r2SCAN+rVV10 predicts that a Pca2_1 Hf0.5Zr0.5O2 (011) slab in vacuum (8 cation layers) (polar along c, Hf and Zr ordered in alternate layers, positive face with 3 adsorbed H2O minus 1 H⁺, negative face with 3 adsorbed H2O plus 1 H⁺, all per 37 Å²) (remark: not checked against measurements) has a mean Bader charge of H2O bound to no cations (at the polarization's negative face) of 0.00 e and a Bader charge averaged over H2O species bonded to 1 cation at the surface with negative bound charge of 0.02 e.